| formula | symmetry | theory | E − E(P6̄m2 order, 38% unlike pairs) [meV atom⁻¹] |
|---|---|---|---|
| Hf3Zr5N8 | P3m1 | MACE-MPA-0 (machine-learned potential) | 2.079 |